Simulation summary

| formula | symmetry | case | functional | calculated smallest direct gap [eV] | lab value |
|---|---|---|---|---|---|
| delafossite silver aluminium oxide | R-3m | -1.6% equibiaxial strain in (0001) | r2SCAN0 | 5.218 | - |
| wurtzite CdS | P63mc | +2% uniaxial strain along [0001], other dimensions held | r2SCAN meta-GGA | 1.543 | unstrained CdS (greenockite, P63mc): band gap 2.4 eV |